| formula | space group | system | method | remark | result |
|---|---|---|---|---|---|
| cubic dilithium sulfide(110) surface | - | slab thickness = 22.1 Å | DFT-r2SCAN | doubtful | mean distance to the nearest neighbour 2.431 Å; distance between the film's outermost nuclei 19.92 Å; shortest distance between two atoms 2.376 Å |
| VNiGa(11-20) surface | P-6m2 | slab thickness = 6.1 Å | DFT-r2SCAN | - | mean distance to the nearest neighbour 2.429 Å; distance between the film's outermost nuclei 4.474 Å; shortest distance between two atoms 2.286 Å |
| Pb₂SeTe(110) surface | Pmn2₁ | slab thickness = 12.6 Å | DFT-HSE06 | - | mean distance to the nearest neighbour 2.960 Å; distance between the film's outermost nuclei 12.19 Å; shortest distance between two atoms 2.738 Å |
| RbIO2F2 | Pca21 | (100) surface, 4.2 Å film | DFT-HSE06 | - | mean distance to the nearest neighbour 2.022 Å; distance between the film's outermost nuclei 2.490 Å; shortest distance between two atoms 1.756 Å |
| CaPd4In2 | - | (100) film, about 12 Å thick (on the ordered crystal's own axes), with Sr for the outermost Ca | DFT-PBEsol | - | mean distance to the nearest neighbour 2.666 Å; height between the outermost atoms 10.76 Å; distance from a replaced site to the nearest atom of the rest of the film 2.930 Å |
| Sr₂La₂O₅(001) surface | Cmce | slab thickness = 10.2 Å | DFT-HSE06 | - | mean distance to the nearest neighbour 2.335 Å; distance between the film's outermost nuclei 8.973 Å; shortest distance between two atoms 2.277 Å |
| Cd3O2S | Cc | (010) surface, 17.0 Å film | DFT-HSE06 | - | mean distance to the nearest neighbour 2.222 Å; distance between the film's outermost nuclei 15.76 Å; shortest distance between two atoms 2.073 Å |
| In4GeS3 | Pmmn | (100) surface, 8.3 Å film | DFT-r2SCAN | - | mean distance to the nearest neighbour 2.607 Å; distance between the film's outermost nuclei 6.029 Å; shortest distance between two atoms 2.524 Å |
| LaTiIr2Ga | I-4m2 | (100) surface, 4.1 Å film | DFT-r2SCAN | - | mean distance to the nearest neighbour 2.542 Å; distance between the film's outermost nuclei 2.061 Å; shortest distance between two atoms 2.423 Å |
| TaV₅W₆ | - | (001)-oriented film, ≈13-Å-thick layer, film plane {110} in the underlying cubic frame, outermost V exchanged for Hf | DFT-PBEsol | - | mean distance to the nearest neighbour 2.644 Å; height between the outermost atoms 11.35 Å; distance from a replaced site to the nearest atom of the rest of the film 2.656 Å |
| TaMoReSe6 | Cm | sheet, 3 layers | HSE06+D3 | - | mean distance to the nearest neighbour 2.507 Å; height between the outermost atoms 16.57 Å; mean spacing of the layers 6.605 Å |
| BaPdAg2Ga4 | R-3m | (10-10) surface, 5.1 Å film | DFT-r2SCAN | - | mean distance to the nearest neighbour 2.676 Å; distance between the film's outermost nuclei 4.853 Å; shortest distance between two atoms 2.463 Å |